Computed values

r2SCAN run on Sc₆HfTa₂C₆N₃ in P3̄1m, #162 finished: formation energy = -1.25 eV/atom